Task: estimate the r²SCAN disordered spins result for MnCoGa (I4mm) (transition: Curie).
Answer: mean-field Curie temperature from disordered spins 1577 K

Q: What does r²SCAN disordered spins give for Co3Mn5 (Cmmm, no. 65) (transition: Curie)?
A: The mean-field Curie temperature from disordered spins is 2035 K.